{"formula": "HfRh4Zn2Si", "sg": "P4/mmm", "xc": "GGA-PBEsol", "C33 [GPa]": 276.9, "C44 [GPa]": 100.0, "Voigt-Reuss-Hill Poisson ratio ν_VRH": 0.326, "longitudinal sound velocity v_l (polycrystalline) [km s⁻¹]": 5.440, "S-wave velocity of the polycrystalline material [km s⁻¹]": 2.766, "θ_D from the mean sound velocity [K]": 385.2}